{"compound": "clean RuAl(110) surface", "system": "ordered monolayer of the phosphonic acid C4H11O3P (R-PO(OH)2 → RPO3* + H2, R = butyl), 3.99 molecules/nm², 1 per cell", "method": "rev-vdW-DF2", "remark": "this kind of calculation missed its lab check; r2SCAN+rVV10's magnetism here may be an artefact", "molecular layer thickness, taken as the vertical distance from the uncoated surface's top atom to the layer's top atom, H not counted [Å]": 6.6}
{"compound": "cubic cobalt silicide CoSi2", "space_group": "No. 225", "system": "La atom occupying a Si lattice site", "method": "r2SCAN", "q_Bader(La) [e]": 0.98, "atomic magnetic moment of lanthanum [μB]": 0, "relaxation volume ΔV_rel [Å3]": 19.8, "minimum La-Co distance [Å]": 2.44, "minimum La-Si distance [Å]": 2.87}
{"compound": "amorphous In-Ga-Zn-O (In:Ga:Zn = 3:2:1)", "system": "O atom (bonded to 1 In and 2 Ga; 2.97 Å from the defect) at an O vacancy holding one H (charge -1; as H on metal; the missing O was bonded to 1 In, 1 Ga and 1 Zn; nearest metals In at 1.7 Å, Ga at 1.8 Å, Ga at 2.7 Å, Ga at 3.1 Å and In at 3.7 Å)", "method": "r2SCAN", "remark": "such values missed their lab check; a learned potential made the glass; metals trap two of the electrons, and in HSE06 such forms are almost never as stable as charge +1; includes a lasting rearrangement of the glass", "¹⁷O NMR quadrupolar coupling parameter C_Q [MHz]": 5.21, "η (EFG)": 0.57}
{"compound": "the reaction Ti(N(CH3)2)2Cl2* → Ti(CH3NCH2)(N(CH3)2)Cl2* + H* on Al-terminated γ-TiAl(110) precovered with 5.8 C2H5 per nm²", "system": "1.37 nm² cell", "method": "optB88-vdW//rev-vdW-DF2", "remark": "the same calculation in rev-vdW-DF2 missed its lab check on clean surfaces' barriers; the surface itself rearranges; may include a further rebuilding of the surface; it binds differently on the clean surface", "change in transition-state energy from the clean surface, with both energies relative to the gas [eV]": 2.20}